{"formula": "CNbV(11-20) surface", "sg": "P3m1", "case": "4.5-Å-thick slab", "xc": "DFT-LDA", "surface formation energy [J/m^2]": 3.6}